Simulation summary

In_W in a-WN, mean of the per-site values / RPBE on r²SCAN geometries (remark: not checked against measurements; a learned potential made the glass) / E_f of the substitutional defect relative to bulk In and bulk W: 2.20 eV
single In-for-Si substitution 2.5 Å under the mixed Ni–Si termination of NiSi(111), indexed with b < a < c / BEEF-vdW on rescaled rev-vdW-DF2 geometries (remark: the same calculation in rev-vdW-DF2 missed its lab check on pure metals) / substitution energy E_sub with InH₃ gas minus 3/2 H₂ as the In reservoir and solid Si as the Si reservoir: -0.71 eV / solute segregation energy (zero at the corresponding site 4.9 Å deep, negative where this site is more stable): -0.01 eV
B substituting for one Ti atom at a depth of 1.8 Å in Si-terminated C54 TiSi₂(111), a < b < c setting, B relaxes off-site / r²SCAN+rVV10 on rescaled rev-vdW-DF2 geometries (remark: the same calculation in rev-vdW-DF2 missed its lab check on pure metals; the clean surface is partly reconstructed; a host atom moved far off its site; metastable, as the impurity lies lower away from the site) / substitution energy E_sub with BH₃ gas minus 3/2 H₂ as the B reservoir and solid Ti as the Ti reservoir: 3.32 eV
In replacing one Ni atom in the topmost atomic layer of the Ni-terminated (100) surface of δ-Ni₂Si, lattice parameters b < a < c, In moves off the lattice site on relaxation / BEEF-vdW on rescaled rev-vdW-DF2 geometries (remark: the same calculation in rev-vdW-DF2 missed its lab check on pure metals; the clean slab may be magnetic) / In-for-Ni substitutional energy with μ(In) = E(InH₃, gas) − (3/2)E(H₂, gas) and μ(Ni) = E(FM bulk Ni) per atom: -2.29 eV
Ti in place of one N atom 0.8 Å below the N-terminated ε-TaN(10-11) surface, Ti displaced from the lattice site after relaxation / rev-vdW-DF2 (remark: this method missed its lab check on pure metals) / substitution energy (Ti taken from solid Ti, N returned to gaseous NH3 minus 3/2 H2): 2.03 eV
single C-for-Nb substitution 3.3 Å under the terminating Si plane of NbSi₂(101̄2), C displaced from the lattice site after relaxation / r²SCAN+rVV10 on rescaled rev-vdW-DF2 geometries (remark: the same calculation in rev-vdW-DF2 missed its lab check on pure metals; a host atom moved far off its site) / energy cost of replacing one niobium atom by carbon, relative to gaseous CH₄ less 2 H₂ and to solid niobium: 6.02 eV / solute segregation energy (zero at the corresponding site 4.1 Å deep, negative where this site is more stable): -1.40 eV
single platinum atom substituted into the aluminum lattice 4.7 Å beneath the (111) face / r²SCAN+rVV10 on rescaled rev-vdW-DF2 geometries (remark: the same calculation in rev-vdW-DF2 missed its lab check on pure metals; run without spin, though it may be magnetic) / E_sub (Pt replacing Al, solid Pt and Al as references): -1.92 eV
Hf in place of one Rh atom 1.2 Å below the Rh(110) surface / rev-vdW-DF2 (remark: this method missed its lab check on pure metals) / E_sub (Hf replacing Rh, solid Hf and Rh as references): -2.89 eV / solute segregation energy (zero at the corresponding site 5.2 Å deep, negative where this site is more stable): -0.38 eV
single W-for-Ti substitution 1.1 Å under the mixed Si–Ti termination of Ti₅Si₃(0001) / BEEF-vdW on rescaled rev-vdW-DF2 geometries (remark: the same calculation in rev-vdW-DF2 missed its lab check on pure metals) / E_sub (W replacing Ti, solid W and Ti as references): 0.57 eV
single gallium atom substituted into the iridium lattice 1.8 Å beneath the (100) face / rev-vdW-DF2 (remark: this method missed its lab check on pure metals; the real surface reconstructs, unlike this one) / substitution energy E_sub with GaH₃ gas minus 3/2 H₂ as the Ga reservoir and solid Ir as the Ir reservoir: -1.75 eV / solute segregation energy (zero at the corresponding site 3.8 Å deep, negative where this site is more stable): -0.07 eV
Ge_Al defect 4.2 Å beneath the Al/Ru-terminated (110) surface of RuAl / r²SCAN+rVV10 on rescaled rev-vdW-DF2 geometries (remark: the same calculation in rev-vdW-DF2 missed its lab check on pure metals; the slab may have a lower magnetic state) / E_sub (Ge replacing Al, solid Ge and Al as references): 0.47 eV
In-doped stepped Ru(101̄5) (one dopant atom on the Ru site 3.9 Å below the surface) / RPBE on rescaled rev-vdW-DF2 geometries (remark: the same calculation in rev-vdW-DF2 missed its lab check on pure metals) / substitution energy E_sub with InH₃ gas minus 3/2 H₂ as the In reservoir and solid Ru as the Ru reservoir: -0.73 eV
Mo replacing one Si atom in the outermost atomic layer of the Si-terminated (112) surface of tetragonal WSi₂ / RPBE on rescaled rev-vdW-DF2 geometries (remark: the same calculation in rev-vdW-DF2 missed its lab check on pure metals) / E_sub (Mo replacing Si, solid Mo and Si as references): 1.78 eV / solute segregation energy (zero at the corresponding site 4.4 Å deep, negative where this site is more stable): -0.22 eV
substitutional P at a lattice site 4.0 Å below the ferromagnetic Co(0001) surface / RPBE on rescaled rev-vdW-DF2 geometries (remark: the same calculation in rev-vdW-DF2 missed its lab check on pure metals) / P-for-Co substitutional energy with μ(P) = E(PH₃, gas) − (3/2)E(H₂, gas) and μ(Co) = E(FM bulk Co) per atom: -0.29 eV
single Mo-for-Si substitution 3.0 Å under the mixed Co–Si termination of CoSi(100) / RPBE on rescaled rev-vdW-DF2 geometries (remark: the same calculation in rev-vdW-DF2 missed its lab check on pure metals; the clean slab may be magnetic) / E_sub (Mo replacing Si, solid Mo and Si as references): 1.96 eV
Ni_Si in MoSi₂(112) (tetragonal phase, Si termination, depth 0.5 Å) / rev-vdW-DF2 (remark: this method missed its lab check on pure metals; metastable, as a structure with a displaced host atom lies lower) / ΔE_subst with ferromagnetic Ni(s) as source and Si(s) as sink: 0.23 eV / solute segregation energy (zero at the corresponding site 4.4 Å deep, negative where this site is more stable): -1.49 eV
Re_Ta in a-TaN, mean of the per-site values / r²SCAN (remark: not checked against measurements; a learned potential made the glass) / E_f of the substitutional defect relative to bulk Re and bulk Ta: 2.44 eV
single Ga-for-Sc substitution 0.2 Å under the mixed Al–Sc termination of Al₃Sc(111) / RPBE on rescaled rev-vdW-DF2 geometries (remark: the same calculation in rev-vdW-DF2 missed its lab check on pure metals) / substitution energy E_sub with GaH₃ gas minus 3/2 H₂ as the Ga reservoir and solid Sc as the Sc reservoir: 0.41 eV / solute segregation energy (zero at the corresponding site 4.9 Å deep, negative where this site is more stable): -1.00 eV
S_Al defect 2.1 Å beneath the Al/Ni-terminated (110) surface of NiAl / rev-vdW-DF2 (remark: this method missed its lab check on pure metals) / incorporation energy of S in place of Al (vs. gaseous H₂S less H₂ for S, crystalline Al for the removed atom): 1.94 eV / solute segregation energy (zero at the corresponding site 4.2 Å deep, negative where this site is more stable): -0.31 eV
substitutional As on one Al site 4.0 Å below the Al-terminated Al₃Ta(110) surface / BEEF-vdW on rescaled rev-vdW-DF2 geometries (remark: the same calculation in rev-vdW-DF2 missed its lab check on pure metals) / substitution energy E_sub with AsH₃ gas minus 3/2 H₂ as the As reservoir and solid Al as the Al reservoir: 0.33 eV
Mo in place of one Ti atom 2.2 Å below the Ti(0001) surface / BEEF-vdW on rescaled rev-vdW-DF2 geometries (remark: the same calculation in rev-vdW-DF2 missed its lab check on pure metals; magnetic, but relaxed without spin) / E_sub (Mo replacing Ti, solid Mo and Ti as references): 0.40 eV
substitutional Zn (Ru site, 2.2 Å deep) in Ru/Si-terminated RuSi(110) (CsCl prototype) / rev-vdW-DF2 (remark: this method missed its lab check on pure metals) / E_sub (Zn replacing Ru, solid Zn and Ru as references): 2.04 eV / solute segregation energy (zero at the corresponding site 4.2 Å deep, negative where this site is more stable): -0.72 eV
single silicon atom substituted into the platinum lattice 2.3 Å beneath the (111) face / BEEF-vdW on rescaled rev-vdW-DF2 geometries (remark: the same calculation in rev-vdW-DF2 missed its lab check on pure metals) / E_sub (Si replacing Pt, solid Si and Pt as references): -1.43 eV / solute segregation energy (zero at the corresponding site 4.6 Å deep, negative where this site is more stable): -0.16 eV
Hf in place of one Si atom 0.4 Å below the Si-terminated TaSi2(10-12) surface / BEEF-vdW on rescaled rev-vdW-DF2 geometries (remark: the same calculation in rev-vdW-DF2 missed its lab check on pure metals) / E_sub (Hf replacing Si, solid Hf and Si as references): 0.85 eV / solute segregation energy (zero at the corresponding site 4.2 Å deep, negative where this site is more stable): -0.78 eV